compound, space group, system, theory, electron affinity [eV], experiment
BaHfN2, R3m, "(11-20) surface, 9.1 Å film", optB88-vdW, 2.00, -
CuAlTe2, R-3m, "(11-20) surface, 7.9 Å film", PBEsol, 3.56, -
wurtzite boron nitride(10-10), -, d_slab = 15.5 Å, HSE06@PBE, 1.99, "BN (cubic, F-43m): electron affinity = -0.3 eV"
CdMnCl4, -, sheet, PBEsol, 4.40, -
antimony(III) sulfide, "R-3m, rhombohedral", "nanosheet, 1L", HSE06@PBE, 4.87, -
beta-digallium triselenide(010), "Cc, monoclinic", d_slab = 18.0 Å, LDA, 4.51, -
cotunnite-type CaH2, Pnma, "(100) surface, 14.8 Å film", HSE06@PBE, 1.66, -
monoclinic AlNbO4, C2/m, "(100) surface, 11.6 Å film", r2SCAN, 4.25, -